Simulation summary

Task: estimate the optB88-vdW//r2SCAN+rVV10 result for MoO2Cl2 adsorbed on a full inhibitor layer of (dimethylamino)trimethylsilane (bound by SiMe3(NMe2) → SiC5H14N* + ½ H2; 1.9 per nm²) on bare cubic TaN(100), distorted (1.54 nm² cell) (remark: not checked against measurements; its electronic state is in doubt; the ideal slab's distortion is peculiar to this cell).
Answer: adsorption energy of the intact molecule, negative when bound -5.33 eV